Formula  Case  Functional  Remark  -1/-2 CTL referenced to the VBM of amorphous InGaZn4O7 [eV]
N_O with added H near the a-Al2O3/a-InGaZn4O7 interface  at a depth of 0.3 Å in amorphous Al2O3 from interface 1  DFT-HSE06  one site in one model; a metastable level; this method missed its lab check  2.08